Neutral Ga_In in InGaZnO4 (IGZO) (#160) (28-atom cell, from the pure elements) was studied in PBEsol, where its energy of formation equals -0.23 eV. A neutral Ga vacancy in InGaPSb (R3m) (under -0.75% of biaxial strain in the (0001) plane (on the ordered crystal's own axes), 28-atom cell, from the pure elements) was studied in MACE-MPA-0 (machine-learned potential), where its energy of formation equals 1.30 eV.